Calculated properties

Task: estimate the r²SCAN molecular dynamics result for one impact of a neutral 15 eV Ar atom on rearranged form of amorphous SiO2 with F (incident along the normal, aimed at a point 0.1 Å from the highest Si atom, on a line that passes 0.89 Å from F 0.8 Å above the top and 0.10 Å from Si 0.4 Å below the top, slab at 0 K, at the moment of the greatest force on the projectile) (remark: one trajectory, not a mean; a learned potential made the glass).
Answer: force experienced by the projectile 15.1 eV/Å, distance between the projectile and the nearest F atom 1.80 angstrom and depth of the impinging particle referenced to the topmost atom of the host (positive downwards) -2.06 angstrom

Q: What does r²SCAN molecular dynamics give for one impact of a neutral 25 eV Ar atom on Si(100)-(2×1), with one Cl on each dimer atom (incident along the normal, on a line that passes 0.51 Å from Cl 1.9 Å above the top and 0.27 Å from Si at the top, slab at 0 K, at the moment of the greatest force on the projectile) (remark: one trajectory, not a mean)?
A: The force experienced by the projectile is 31.9 eV/Å, the distance between the projectile and the nearest Cl atom is 1.64 angstrom, the depth of the impinging particle referenced to the topmost atom of the host (positive downwards) is -3.25 angstrom and the E_kin of the projectile is 8.49 eV.

Task: estimate the r²SCAN molecular dynamics result for one impact of a neutral 6.8 eV Xe atom on clean Pt(111) surface (incidence angle 30° from the surface normal, impact parameters 1.00 and 1.90 Å to two top-layer Pt atoms, slab at 0 K, at peak force on the projectile) (remark: one trajectory, not a mean).
Answer: force experienced by the projectile 13.4 eV/Å, distance between the projectile and the nearest Pt atom 2.13 angstrom, depth of the impinging particle referenced to the topmost atom of the host (positive downwards) -1.73 angstrom and E_kin of the projectile 1.99 eV

Q: What does r²SCAN molecular dynamics give for one impact of a neutral 15 eV He atom on clean W(100) surface (incident along the normal, on a line that passes 0.70 Å from W at the top and 1.57 Å from W 1.5 Å below the top, slab at 0 K, at the moment of the greatest force on the projectile) (remark: one trajectory, not a mean)?
A: The force experienced by the projectile is 45.1 eV/Å, the distance between the projectile and the nearest W atom is 1.18 angstrom, the depth of the impinging particle referenced to the topmost atom of the host (positive downwards) is -0.83 angstrom and the E_kin of the projectile is 4.86 eV.

Task: estimate the r²SCAN molecular dynamics result for one impact of a neutral 5 eV Cl atom on fluorinated monoclinic HfO2(-111), with 18.3 F per nm² (incident along the normal, on a line that passes 1.14 Å from F 1.0 Å above the top and 1.30 Å from Hf 0.5 Å below the top, slab at 0 K, at the moment of the greatest force on the projectile) (remark: one trajectory, not a mean).
Answer: force experienced by the projectile 5.7 eV/Å, distance between the projectile and the nearest F atom 1.88 angstrom and depth of the impinging particle referenced to the topmost atom of the host (positive downwards) -2.23 angstrom

Task: estimate the r²SCAN molecular dynamics result for one impact of a neutral 25 eV Ar atom on single-layer MoS2 nanosheet (incident along the normal, on a line that passes 1.44 Å from S at the top and 1.89 Å from S at the top, slab at 0 K, at the moment of the greatest force on the projectile) (remark: one trajectory, not a mean).
Answer: force experienced by the projectile 15.2 eV/Å, distance between the projectile and the nearest S atom 1.88 angstrom, depth of the impinging particle referenced to the topmost atom of the host (positive downwards) -0.84 angstrom and E_kin of the projectile 13.08 eV

Task: estimate the r²SCAN molecular dynamics result for one impact of a neutral 5 eV Ar atom on C(0001) (graphite) (incidence angle 60° from the surface normal, impact parameters 1.62 and 0.99 Å to two top-layer C atoms, slab at 0 K, at peak force on the projectile) (remark: one trajectory, not a mean).
Answer: force experienced by the projectile 3.3 eV/Å, distance between the projectile and the nearest C atom 2.45 angstrom and depth of the impinging particle referenced to the topmost atom of the host (positive downwards) -2.30 angstrom

Q: What does r²SCAN molecular dynamics give for one impact of a neutral 5 eV H atom on clean Cu(111) surface (incident perpendicular to a 0 K slab, targeted 0.1 Å from the uppermost Cu atom, undeflected path passing 0.10 Å from a top Cu atom and 1.36 Å from one 2.1 Å below the top, at the instant of peak force on the projectile) (remark: one trajectory, not a mean; leaves out the loss to the electrons, which may be larger)?
A: The force experienced by the projectile is 40.6 eV/Å, the distance between the projectile and the nearest Cu atom is 0.91 angstrom and the depth of the impinging particle referenced to the topmost atom of the host (positive downwards) is -0.90 angstrom.

Task: estimate the r²SCAN molecular dynamics result for one impact of a neutral 35 eV Ar atom on clean Mo(110) surface (incident along the normal, on a line that passes 0.87 Å from Mo at the top and 0.84 Å from Mo 2.1 Å below the top, slab at 0 K, at the moment of the greatest force on the projectile) (remark: one trajectory, not a mean).
Answer: force experienced by the projectile 62.8 eV/Å, distance between the projectile and the nearest Mo atom 1.52 angstrom, depth of the impinging particle referenced to the topmost atom of the host (positive downwards) -1.06 angstrom and E_kin of the projectile 11.44 eV